Calculated properties

formula	space group	case	measured	functional	remark	result
IrNi2 (001) surface	I4/mmm	20.6 Å film	-	DFT (r2SCAN)	-	mean nearest-neighbour distance 2.490 Å; distance between the top and bottom atomic planes of the slab 18.71 Å; minimum interatomic distance 2.466 Å
In2Ga3P5	I-4m2	(100) surface, 4.0 Å film	Ga0.6In0.4P (alloy, F-43m): band gap 1.85 eV (approximate; 30-35 nm film made by In ion implantation of GaP(111) and annealing)	hybrid DFT (HSE06)	-	computed smallest direct gap 2.259 eV
Mo4Ni3	Cmmm	Pb_Mo (15-fold site), 1 in 16	-	r²SCAN+SOC	-	density of states N(E) averaged over approximately EF ± 0.4 eV 1.077 states/eV per atom
diyttrium carbide electride (10-11) surface	-	9.1 Å film	-	DFT-PBEsol	-	surface formation energy 1.28 J/m²
Sr2AuAl7	P4mm	Ni_Al (site 1 of 5), 1 in 28	-	DFT-PBEsol	-	density of states N(E) averaged over approximately EF ± 0.4 eV 0.329 states/eV per atom
pyrochlore calcium pyroniobate	-	Te_Ca, 1 in 8	-	DFT (r2SCAN)	-	total magnetic moment per cell 2 Bohr magnetons
Cs2TaClBr5	I4mm	Bi substituting for Ta, 1 in 4	-	DFT-PBEsol	-	density of states N(E) averaged over approximately EF ± 0.4 eV 0.602 states/eV per atom
Ge2STe (010) surface	P2_1/m	8.0 Å film	-	DFT (r2SCAN)	-	surface formation energy 0.20 J/m²
DyS	Fm-3m	-	-	BEEF-vdW	not the ground state	magnetic moment per atom 2.21 μ_B/atom
CaMnFeSi2 (100) surface	I-4m2	7.7 Å film	-	HISS	-	electron work function 3.79 eV
copper aluminum diselenide (CuAlSe2)	P4_2/m	Cd_Cu, 1 in 8	-	LC-ωPBE	-	computed highest occupied to lowest unoccupied eigenvalue gap 5.480 eV; total magnetic moment per cell 1 Bohr magnetons; max. atomic spin moment ms 0.311 Bohr magnetons
La3Mn2N5	Immm	(100) surface, 3.6 Å film	-	BEEF-vdW	not the ground state	density of states N(E) averaged over approximately EF ± 0.2 eV 0.320 states/eV per atom; spin polarisation of the electronic states near the Fermi level 41.53 %; max. atomic spin moment ms 3.357 Bohr magnetons
Ruddlesden-Popper barium orthostannate	-	-	-	DD-PBE0	-	computed maximum bandgap in the neighbourhood of the Fermi energy 5.110 eV; computed highest occupied to lowest unoccupied eigenvalue gap 5.110 eV
SrMgGe (100) surface	Pnma	7.8 Å film	-	SCAN	doubtful: it includes the strain energy of another functional's geometry	surface formation energy 1.02 J/m²
Ba2SrFeO6	I4/m	-	-	vdW-DF	-	density of states N(E) averaged over approximately EF ± 0.4 eV 0.490 states/eV per atom; spin polarisation of the electronic states near the Fermi level -59.72 %; max. atomic spin moment ms 2.339 Bohr magnetons
Ti3SiC	Pnma	(001) surface, 5.9 Å film	-	hybrid DFT (HSE06)	doubtful: it includes the strain energy of another functional's geometry	surface formation energy 2.54 J/m²
BaCuSi	P-6m2	-	-	DFT (r2SCAN)	-	a 4.157 Å; unit-cell parameter c 5.034 Å
AgVF6	R-3	Hg substituting for Ag, 1 in 4	-	DFT (r2SCAN)	-	total magnetic moment per cell 1 Bohr magnetons; max. atomic spin moment ms 0.325 Bohr magnetons
InGa3P3As	Pm	-	-	DFT (r2SCAN)	-	mh* (harmonic average over directions) 0.232 m₀; isotropic shear modulus μ (Hill approximation) 47.58 GPa; VRH Young's modulus 118.7 GPa; VRH Poisson's ratio 0.247; Vickers hardness (empirical model) 7.184 GPa; polycrystalline longitudinal sound velocity 5.546 km s⁻¹
V7Sn	I4/mmm	(100) surface, 6.4 Å film	-	hybrid DFT (HSE06)	-	electron work function 4.61 eV
NiAg8 (110) surface	I4/mmm	18.0 Å film	-	BEEF-vdW	doubtful: it includes the strain energy of another functional's geometry	surface formation energy 0.79 J/m²
Sc10TaGe5	Amm2	middle pair	-	HISS	-	density of states N(E) averaged over approximately EF ± 0.4 eV 0.480 states/eV per atom
MgCoZn12	C2/m	V_Zn[0] (site 2 of 4), 28-atom cell	-	OFR2	-	density of states N(E) averaged over approximately EF ± 0.4 eV 0.314 states/eV per atom
LiSnBr3	-	V_Li[0] in a sheet, 20-atom cell, from the pure elements	-	hybrid DFT (HSE06)	doubtful: it includes the strain energy of another functional's geometry	E_f 3.49 eV
vanadium monosulfide (VS)	Pnma	(010) face, 4.7 Å film	-	hybrid DFT (HSE06)	doubtful	computed energy gap 0.21 eV
Zn6S4SeTe	Cm	V_S[0] (site 2 of 4), 36-atom cell, from the pure elements	-	DFT (LDA)	doubtful: it includes the strain energy of another functional's geometry	E_f 4.40 eV
PbSnS2 (10-10) surface	P-3m1	4.7 Å film	-	DFT (r2SCAN)	-	electron affinity 3.90 eV
germanium disulfide (GeS2)	I-42d	In_Ge, 1 in 16	-	hybrid DFT (HSE06)	-	energy of substitution 1.26 eV
MgIr4Zn2Ga	P4/mmm	neutral Zn vacancy (site 1 of 2), 32-atom cell	-	DFT (r2SCAN)	-	density of states N(E) averaged over approximately EF ± 0.4 eV 0.670 states/eV per atom
Pd3Al	P4/mbm	neutral Al vacancy, 32-atom cell	-	hybrid DFT (HSE06)	-	density of states N(E) averaged over approximately EF ± 0.4 eV 0.420 states/eV per atom
Sc3O	P6_3/mcm	V_O[0], 24-atom cell, O-rich	-	SevenNet-l3i5 (machine-learned potential)	-	E_f 6.51 eV
CuCoS2	R-3m	-	-	MACE-MPA-0 (machine-learned potential)	-	bulk elastic modulus 81 GPa